compound	symmetry	method	formation enthalpy [eV/atom]
Cs2TlRuF6	No. 225	r2SCAN	-2.41
LaY4Se5	No. 166	r2SCAN	-2.06
Mg2Pd3Zn2	No. 65	r2SCAN	-0.54
La2RhCu2	C2/m	r2SCAN	-0.39
Mg2Ag7Sn2Sb	No. 65	r2SCAN	0.01
Hf3Ga	No. 221	r2SCAN	-0.26
Tl3CrBr6	No. 14	r2SCAN+U+rVV10	-0.95
Rb2MoBr5Cl	No. 42	r2SCAN+U+rVV10	-1.39
YNi2CuGa4	No. 166	r2SCAN	-0.42
C40H16Br2N8O2	C2	r2SCAN+rVV10	0.13
Mg4Rh3Au	No. 166	r2SCAN	-0.55
AgAu3	No. 194	r2SCAN	-0.05